Computed values

Compound & Space group & System & Method & Near-Fermi-level density of states (DOS, window half-width ≈ 0.2 eV) [states/eV per atom] \\
\hline
Zr₃SnN (100) surface & No. 63 & 3.4-Å-thick slab & LDA & 0.934 \\